Task: estimate the rev-vdW-DF2 result for SiH2Cl2 adsorbate on a clean ZrN(100) substrate (undissociated, 0.73 molecules/nm²) (remark: at best metastable, as a reacted form is lower in r2SCAN+rVV10).
Answer: length of the shortest adsorbate-to-surface Cl-Zr bond 2.69 Å